crystal	symmetry	method	remark	result
SnSi3Se8	C2	HSE06 hybrid DFT	-	G_Hill 13.39 GPa; VRH-averaged elastic modulus E 32.69 GPa; Poisson's ratio (Hill) 0.220; longitudinal wave velocity of the polycrystalline aggregate 3.027 km/s; transverse sound velocity vt of the polycrystalline aggregate 1.813 km/s; θD from the mean sound velocity 195.9 K
Zr6ZnSb2	P-62m	MACE-MPA-0 (machine-learned potential)	-	G_Hill 49.89 GPa; VRH-averaged elastic modulus E 128.5 GPa; elastic stiffness coefficient c11 167.4 GPa; elastic stiffness coefficient c12 78.97 GPa; elastic stiffness coefficient c13 74.08 GPa; elastic stiffness coefficient c33 128.6 GPa
HgAg2GeS2Te2	C2, #5	GGA-PBEsol	-	G_Hill 14.78 GPa; VRH-averaged elastic modulus E 40.02 GPa; Poisson's ratio (Hill) 0.354; longitudinal wave velocity of the polycrystalline aggregate 3.198 km/s; transverse sound velocity vt of the polycrystalline aggregate 1.521 km/s; θD from the mean sound velocity 171.4 K
ordered Ga2S2Te0.75Se0.25	Pmm2, #25	PET-OMat-S (machine-learned potential)	-	G_Hill 18.09 GPa; VRH-averaged elastic modulus E 43.65 GPa; frequency of the highest optical mode at Γ in the computed cell 358.7 cm⁻¹; energy of mixing ΔE_mix (reference states: Ga2S2Te and Ga2S2Se, both in space group I41md) 0.893 meV per atom; Poisson's ratio (Hill) 0.207; longitudinal wave velocity of the polycrystalline aggregate 3.513 km/s
SnHf4C2Se	P-6m2, #187	PET-OMat-S (machine-learned potential)	-	G_Hill 92.62 GPa; VRH-averaged elastic modulus E 228.8 GPa; elastic stiffness coefficient c11 251.6 GPa; elastic stiffness coefficient c12 80.38 GPa; elastic stiffness coefficient c13 89.98 GPa; elastic stiffness coefficient c33 275.4 GPa
K2SCl6	C2/m, #12	PET-OMAD-S (machine-learned potential)	-	G_Hill 10.11 GPa; VRH-averaged elastic modulus E 25.00 GPa; Poisson's ratio (Hill) 0.236; longitudinal wave velocity of the polycrystalline aggregate 3.496 km/s; transverse sound velocity vt of the polycrystalline aggregate 2.055 km/s; θD from the mean sound velocity 232.3 K
Pd4Au3In2	C2/m	SevenNet-l3i5 (machine-learned potential)	-	G_Hill 25.15 GPa; VRH-averaged elastic modulus E 71.01 GPa; Poisson's ratio (Hill) 0.412; longitudinal wave velocity of the polycrystalline aggregate 3.561 km/s; transverse sound velocity vt of the polycrystalline aggregate 1.380 km/s; θD from the mean sound velocity 179.7 K
Sc3AsSeS	Imm2, #44	PET-OMAD-S (machine-learned potential)	-	G_Hill 52.99 GPa; VRH-averaged elastic modulus E 133.5 GPa; energy of mixing ΔE_mix (reference states: Sc3AsSe2 and Sc3AsS2, both in space group Immm) 3.696 meV per atom; Poisson's ratio (Hill) 0.259; longitudinal wave velocity of the polycrystalline aggregate 5.884 km/s; transverse sound velocity vt of the polycrystalline aggregate 3.353 km/s
HfMoN2	P-6m2	SevenNet-0 (machine-learned potential)	doubtful: it relaxed to a cell whose proportions differ from the given one's by over 8%	G_Hill 72.18 GPa; VRH-averaged elastic modulus E 200.6 GPa; elastic stiffness coefficient c11 345.0 GPa; elastic stiffness coefficient c12 217.8 GPa; elastic stiffness coefficient c13 327.9 GPa; elastic stiffness coefficient c33 567.8 GPa
Ga8Te5SeS2	Pm	PET-OMAD-S+D3(BJ) (machine-learned potential)	-	G_Hill 19.48 GPa; VRH-averaged elastic modulus E 49.17 GPa; frequency of the highest optical mode at Γ in the computed cell 312.4 cm⁻¹; energy of mixing ΔE_mix (reference states: Ga8Te5Se3 and Ga8Te5S3, both in space group Pm) 1.741 meV per atom; Poisson's ratio (Hill) 0.262
Cr2W4NbZrN4	I4mm, #107	SevenNet-0 (machine-learned potential)	-	G_Hill 94.11 GPa; VRH-averaged elastic modulus E 256.9 GPa; frequency of the highest optical mode at Γ in the computed cell 778.7 cm⁻¹; energy of mixing ΔE_mix (reference states: NbW2CrN2 and ZrW2CrN2, both in space group P4mm) -11.41 meV per atom; Poisson's ratio (Hill) 0.365; longitudinal wave velocity of the polycrystalline aggregate 5.904 km/s
Ga3AlP3As	Pm	r2SCAN meta-GGA	-	G_Hill 53.24 GPa; VRH-averaged elastic modulus E 132.0 GPa; Poisson's ratio (Hill) 0.240; estimated Vickers hardness (empirical correlation) 8.039 GPa; longitudinal wave velocity of the polycrystalline aggregate 6.228 km/s; transverse sound velocity vt of the polycrystalline aggregate 3.643 km/s
W2Zr	P63/mmc, #194	EAM (force field)	-	G_Hill 96.40 GPa; VRH-averaged elastic modulus E 252.2 GPa; elastic stiffness coefficient c11 351.9 GPa; elastic stiffness coefficient c12 150.6 GPa; elastic stiffness coefficient c13 154.0 GPa; elastic stiffness coefficient c33 347.1 GPa
ordered Sn0.2Ge0.8S0.4Te0.6	R3m, #160	PET-OMAD-S (machine-learned potential)	-	G_Hill 20.63 GPa; VRH-averaged elastic modulus E 52.90 GPa; elastic stiffness coefficient c11 85.77 GPa; elastic stiffness coefficient c12 24.99 GPa; elastic stiffness coefficient c13 29.26 GPa; elastic stiffness coefficient c33 43.29 GPa
ordered CdS0.25Se0.5Te0.25	Amm2, #38	PET-OMAD-S (machine-learned potential)	-	G_Hill 14.09 GPa; VRH-averaged elastic modulus E 38.60 GPa; Poisson's ratio (Hill) 0.370; longitudinal wave velocity of the polycrystalline aggregate 3.504 km/s; transverse sound velocity vt of the polycrystalline aggregate 1.593 km/s; θD from the mean sound velocity 174.7 K
Sr2NH (strontium nitride hydride)	P-3m1, #164	GGA-PBEsol	-	G_Hill 25.47 GPa; VRH-averaged elastic modulus E 63.30 GPa; elastic stiffness coefficient c11 98.48 GPa; elastic stiffness coefficient c12 37.40 GPa; elastic stiffness coefficient c13 4.65 GPa; elastic stiffness coefficient c33 85.49 GPa